Computed values

Compound; Space group; System; Method; Remark; Formation energy [eV]
BaCuN; P42/mmc; neutral Ba vacancy, 24-atom cell, from the pure elements; PET-OMAD-S+D3(BJ) (machine-learned potential); -; 3.97
monoclinic BaTi2AlO6; Cm; F_i^{0} center, 30-atom cell, from the pure elements; PBEsol; -; -1.54
cubic Zn7Al; Fm-3m; Al_Zn^{0} center (next to 2 Al and 10 Zn), 32-atom cell, Al-rich; TM; doubtful: it includes the strain energy of another functional's geometry; 0.02
tetragonal LaYGa2; P4/mmm; V_La^{0} center, 32-atom cell, from the pure elements; r2SCAN; -; 1.94
InGa2Al3P6; P-4m2; neutral Ga-on-Al antisite (site 1 of 2), 24-atom cell, from the pure elements; PBEsol; -; 0.34
tetragonal VOF; P41212; Vac_V^{0} center, 24-atom cell, from the pure elements; r2SCAN+rVV10; doubtful: it includes the strain energy of another functional's geometry; 4.18
cubic Mo6PtAg; Pm-3; V_Pt^{0} center, 32-atom cell, from the pure elements; OFR2; doubtful: it includes the strain energy of another functional's geometry; 3.80
orthorhombic ordered In0.875Ga0.125P; Fmm2; V_P^{0} center (site 4 of 4), 32-atom cell, from the pure elements; SOGGA11; -; 1.95